DFT results

Ta2Mn3O8 (C2/c) by r2SCAN meta-GGA → calculated band gap on the k-point mesh, which may exceed the true gap (0 if below 0.1 eV) 3.07 eV